Computed values

1. oxygen interstitial at the TiGe2(010)/Ge(001) interface, 1.24×10¹⁴/cm²: HSE06 (remark: another sort of site lies lower; the contact is strongly strained; an idealized interface; the same calculation in r2SCAN failed its lab check) ΔE (main interface site → interstitial site in Ge interior) 2.05 eV, impurity energy on the Ge sublattice in the first atomic plane of TiGe2, referenced to the principal interfacial site -0.61 eV, interfacial interstitial energy relative to the main interface site 0.00 eV, interstitial site energy in the bulk-like region of TiGe2, referenced to the main interfacial site 1.99 eV
2. P substituting for Ge at the NiGe(010)/Ge(001) interface, 1.55×10¹⁴/cm²: r²SCAN (remark: a lone dopant may differ; an idealized interface; this method failed its lab check) solute energy measured from the principal interface site (substitutional for Ge, third NiGe atomic plane) 0.29 eV, energy at the Ge site in bulk NiGe relative to the main interface site 0.23 eV
3. beryllium substitution for gallium at the NiAl(001)/GaAs(001) interface, 1.56×10¹⁴/cm²: HSE06 (remark: a lone dopant may differ; an idealized interface; the same calculation in r2SCAN failed its lab check on Si and Ge) energy at the Ga site in bulk GaAs relative to the main interface site 0.54 eV, relative energy E_rel at the gallium site in the 4th atomic plane of GaAs (main interface site as reference) 0.19 eV, relative energy (Ga site in the 2nd atomic layer of GaAs vs. main interface site) 0.00 eV
4. Be in place of Ga or In at the interface of In0.25Ga0.75N on GaN(0001), 2.85×10¹⁴ per cm²: HSE06 energy at the Ga site in bulk GaN relative to the main interface site 0.24 eV, relative energy (Ga site in the 2nd atomic layer of In0.25Ga0.75N vs. main interface site) 0.00 eV, energy at the Ga site in bulk In0.25Ga0.75N relative to the main interface site -0.10 eV
5. SiO2 on Si0.5Ge0.5(001) with F incorporated interstitially at the interface, 1.62×10¹⁴/cm²: HSE06 (remark: another sort of site lies lower; energies inside the insulator are largely the cost of charging the slab; a lone dopant may differ; an idealized interface; this method failed its lab check) interstitial site energy in the bulk-like region of Si0.5Ge0.5, referenced to the main interfacial site 1.65 eV, interfacial interstitial energy relative to the main interface site 0.00 eV, relative energy of the impurity substituting for O at the interface, referenced to the main interface site -0.30 eV
6. NiSi(101)/Si(111) junction with La replacing Ni at the interface, 1.95×10¹⁴/cm²: HSE06 (remark: another sort of site lies lower; a lone dopant may differ; an idealized interface; the same calculation in r2SCAN failed its lab check) relative energy of the impurity substituting for Ni at the interface, referenced to the main interface site 0.00 eV, energy at the Ni site in bulk NiSi relative to the main interface site 3.88 eV
7. In in place of Ge at the interface of NiGe(212) on Ge(001), 1.55×10¹⁴ per cm²: r²SCAN (remark: the contact is strongly strained; an idealized interface; this method failed its lab check) solute energy measured from the principal interface site (substitutional for Ge, third NiGe atomic plane) 0.00 eV, energy at the Ge site in bulk NiGe relative to the main interface site 0.48 eV
8. interfacial nitrogen impurity on silicon lattice sites, CoSi2(110) on Si(110), 1.59×10¹⁴/cm²: r²SCAN (remark: another sort of site lies lower; the contact is strongly strained; a lone dopant may differ; an idealized interface; this method failed its lab check) relative energy of the impurity substituting for Co at the interface, referenced to the main interface site -1.12 eV, interfacial interstitial energy relative to the main interface site -1.18 eV, energy at the Si site in bulk CoSi2 relative to the main interface site 2.82 eV, energy at the Co site in bulk CoSi2 relative to the main interface site 0.50 eV
9. S in place of As or P at the interface of In0.5Al0.5As on InP(001), 1.43×10¹⁴ per cm²: r²SCAN energy at the P site in bulk InP relative to the main interface site 0.00 eV, ΔE (replacing P in InP atomic layer 6, with respect to the main interface site) 0.00 eV, relative energy E_rel at the phosphorus site in the 4th atomic plane of InP (main interface site as reference) 0.00 eV, relative energy (P site in the 2nd atomic layer of InP vs. main interface site) 0.00 eV, impurity energy on the As sublattice in the first atomic plane of In0.5Al0.5As, referenced to the principal interfacial site 0.02 eV, energy at the As site in bulk In0.5Al0.5As relative to the main interface site 0.07 eV
10. Si in place of Al, Ga or In at the interface of In0.5Al0.5As on In0.5Ga0.5As(001), 1.44×10¹⁴ per cm²: HSE06 energy at the In site in bulk In0.5Ga0.5As relative to the main interface site -0.02 eV, relative energy E_rel at the indium site in the 4th atomic plane of In0.5Ga0.5As (main interface site as reference) 0.00 eV, relative energy (In site in the 2nd atomic layer of In0.5Ga0.5As vs. main interface site) 0.01 eV, energy at the In site in bulk In0.5Al0.5As relative to the main interface site 0.20 eV
11. hydrogen interstitial at the WSi2(110)/Si(001) interface, 1.12×10¹⁴/cm²: r²SCAN (remark: an idealized interface; this method failed its lab check) ΔE (main interface site → interstitial site in Si interior) 1.93 eV, interfacial interstitial energy relative to the main interface site 0.00 eV, interstitial site energy in the bulk-like region of WSi2, referenced to the main interfacial site 1.62 eV
12. Te in place of Si at the interface of NiSi(100) on Si(111), 1.3×10¹⁴ per cm²: HSE06 (remark: the contact is strongly strained; an idealized interface; the same calculation in r2SCAN failed its lab check) substitutional impurity energy in the bulk of the silicon, referenced to the principal interfacial site 1.81 eV, energy at the substitutional site in the third Si atomic layer relative to the main interface site 0.82 eV, energy of the substitutional solute in the first atomic layer on the Si side, relative to the primary interface site 0.00 eV, energy at the Si site in bulk NiSi relative to the main interface site 1.22 eV
13. interfacial bismuth impurity on germanium lattice sites, NiGe(001) on Ge(001), 1.03×10¹⁴/cm²: r²SCAN (remark: the contact is strongly strained; an idealized interface; this method failed its lab check) substitutional impurity energy in the bulk of the germanium, referenced to the principal interfacial site 1.44 eV, energy at the substitutional site in the seventh Ge atomic layer relative to the main interface site 1.15 eV, energy at the substitutional site in the third Ge atomic layer relative to the main interface site 0.55 eV, energy of the substitutional solute in the first atomic layer on the Ge side, relative to the primary interface site 0.14 eV, solute energy measured from the principal interface site (substitutional for Ge, third NiGe atomic plane) 0.00 eV, energy at the Ge site in bulk NiGe relative to the main interface site 1.37 eV
14. C_Si substitutional defect at the Si(001)-SiO2 interface, graded-interface model, 1.69×10¹⁴/cm²: HSE06 (remark: energies inside the oxide are probably several eV too high; an idealized interface; this method failed its lab check) substitutional impurity energy in the bulk of the silicon, referenced to the principal interfacial site 0.67 eV, ΔE (substituting for Si in Si atomic layer 2, relative to the main interface site) 0.00 eV, energy at the Si site in bulk SiO2 relative to the main interface site 5.55 eV
15. O substituting for As at the AlAs/GaAs(001) heterointerface, 1.56×10¹⁴/cm²: r²SCAN (remark: a nearly equal site gives another shift) energy at the As site in bulk GaAs relative to the main interface site 1.02 eV, energy at the As site in the seventh atomic layer of GaAs relative to the main interface site 1.02 eV, solute energy measured from the principal interface site (substitutional for As, third GaAs atomic plane) 1.04 eV, impurity energy on the As sublattice in the first atomic plane of GaAs, referenced to the principal interfacial site 0.07 eV, relative energy (As site in the 2nd atomic layer of AlAs vs. main interface site) 0.00 eV, energy at the As site in bulk AlAs relative to the main interface site 0.03 eV
16. Ga_Ge at the GeO2/Ge(111) heterointerface, 1.79×10¹⁴/cm²: HSE06 (remark: energies inside the insulator are largely the cost of charging the slab; an idealized interface; this method failed its lab check) substitutional impurity energy in the bulk of the germanium, referenced to the principal interfacial site 0.22 eV, energy of the substitutional solute in the first atomic layer on the Ge side, relative to the primary interface site 0.00 eV